According to r2SCAN on r2SCAN+rVV10 geometries, a substrate-free HfO2 film with a thickness of 6 cation layers, cut parallel to the (001) plane of the polar Pca21 crystal (polar axis [001], adsorbates: Cl⁻ (positive face) and H⁺ (negative face), 1 each per 26 Å²) (remark: not checked against measurements; rough, as the bare film leaves this phase) has an energy change from the bare film (per pair of charges put on the faces, taking up HCl, negative if favorable) of -0.968 eV.

According to LDA on r2SCAN+rVV10 geometries, a substrate-free ZrO2 film with a thickness of 2 cation layers, cut parallel to the (001) plane of the polar Pca21 crystal (polar along c, each face carrying 2 H2O per 27 Å² cell, with 1 H⁺ fewer on the positive face and 1 more on the negative face) (remark: not checked against measurements; rough, as the bare film leaves this phase) has an energy change from the bare film (per cell, taking up H2O, negative if favorable) of -7.122 eV.